{"formula": "tetragonal PtVGeSi", "sg": "P4mm", "xc": "RPA@r²SCAN", "E_form [eV atom⁻¹]": -0.3}
{"formula": "monoclinic ordered Zn0.375Cd0.625S", "sg": "Pm", "xc": "HSE06", "E_form [eV atom⁻¹]": -0.8}
{"formula": "trigonal SnPb5Se5Te", "sg": "P3m1", "xc": "r2SCAN", "E_form [eV atom⁻¹]": -0.6}
{"formula": "tetragonal TaMnPt6", "sg": "P4/mmm", "xc": "PBEsol", "E_form [eV atom⁻¹]": -0.6}
{"formula": "tetragonal Si3ZrO8", "sg": "P-42m", "xc": "PBEsol", "E_form [eV atom⁻¹]": -2.7}
{"formula": "tetragonal Ta4Ru2NiAl9", "sg": "P4mm", "xc": "HSE06", "E_form [eV atom⁻¹]": -0.3}
{"formula": "AsS2", "sg": "P-3m1", "xc": "rev-vdW-DF2", "E_form [eV atom⁻¹]": -0.1}
{"formula": "Cu2SnBi", "sg": "P-3m1", "case": "P-3m1 order with 25% unlike pairs", "xc": "N12", "remark": "doubtful: it includes the strain energy of another functional's geometry", "E_form [eV atom⁻¹]": 0.0}
{"formula": "monoclinic Sr2YScPd4Zn4", "sg": "C2/m", "xc": "r2SCAN", "E_form [eV atom⁻¹]": -0.6}
{"formula": "Ag8Tl", "sg": "I4/mmm", "xc": "r2SCAN", "E_form [eV atom⁻¹]": 0.0}
{"formula": "tetragonal Mn5B3", "sg": "I4/mcm", "xc": "r2SCAN", "E_form [eV atom⁻¹]": -0.3}
{"formula": "orthorhombic LaY4", "sg": "Cmmm", "xc": "PBEsol", "E_form [eV atom⁻¹]": 0.0}
{"formula": "orthorhombic Hg2MnPN4", "sg": "Fmm2", "xc": "WC", "remark": "doubtful: it includes the strain energy of another functional's geometry", "E_form [eV atom⁻¹]": -0.1}
{"formula": "Ti3MoRu3Co", "sg": "P4mm", "xc": "HSE06", "remark": "doubtful: it includes the strain energy of another functional's geometry", "E_form [eV atom⁻¹]": -0.7}
{"formula": "tetragonal HfZr3Pt4Pd8", "sg": "I4/mmm", "xc": "HSE06", "E_form [eV atom⁻¹]": -1.1}
{"formula": "tetragonal Lu2NBi", "sg": "P4/nmm", "xc": "rev-vdW-DF2", "E_form [eV atom⁻¹]": -1.3}
{"formula": "LiCa5Zn5Sn", "sg": "Imm2", "xc": "HSE06", "E_form [eV atom⁻¹]": -0.2}
{"formula": "cubic LiBa4Bi3O12", "sg": "Im-3m", "xc": "SevenNet-0 (machine-learned potential)", "E_form [eV atom⁻¹]": -1.8}
{"formula": "tetragonal LaYTi2O6", "sg": "P4/mmm", "xc": "MACE-MPA-0 (machine-learned potential)", "E_form [eV atom⁻¹]": -3.2}
{"formula": "BeCdSeTe", "sg": "P-4m2", "xc": "r2SCAN", "E_form [eV atom⁻¹]": -0.6}
{"formula": "Hg2Zn4SSe5", "sg": "Cm", "xc": "r2SCAN", "E_form [eV atom⁻¹]": -0.6}
{"formula": "monoclinic Si2H7NS", "sg": "Cc", "xc": "RPA@r²SCAN", "E_form [eV atom⁻¹]": -0.2}
{"formula": "Nb2MoWS8", "sg": "Pmm2", "xc": "LDA", "remark": "doubtful: it includes the strain energy of another functional's geometry", "E_form [eV atom⁻¹]": -1.1}
{"formula": "monoclinic HfSnS4", "sg": "C2/m", "xc": "LAK", "remark": "doubtful: it includes the strain energy of another functional's geometry", "E_form [eV atom⁻¹]": -1.1}
{"formula": "Mg4Zn2STe5", "sg": "P3m1", "xc": "PBEsol", "E_form [eV atom⁻¹]": -0.6}
{"formula": "orthorhombic Cu2Ge", "sg": "Pnma", "xc": "SevenNet-l3i5 (machine-learned potential)", "remark": "doubtful: it relaxed to a cell whose proportions differ from the given one's by over 8%", "E_form [eV atom⁻¹]": 0.0}
{"formula": "hexagonal Sr2Ni4Mg3Zn3", "sg": "P6/mmm", "xc": "AM05", "E_form [eV atom⁻¹]": -0.1}
{"formula": "monoclinic Sn5Se2I6", "sg": "C2/m", "xc": "r²SCAN+rVV10", "E_form [eV atom⁻¹]": -0.7}
{"formula": "monoclinic SrNiP6", "sg": "C2/m", "xc": "WC", "E_form [eV atom⁻¹]": -0.4}
{"formula": "tetragonal NbCo4Ge6", "sg": "I-42m", "xc": "PBEsol", "E_form [eV atom⁻¹]": -0.2}
{"formula": "tetragonal V2PdAuNi8", "sg": "P-4m2", "xc": "PBEsol", "E_form [eV atom⁻¹]": -0.1}
{"formula": "MgHgPb2As4", "sg": "I-4", "xc": "WC", "E_form [eV atom⁻¹]": 0.0}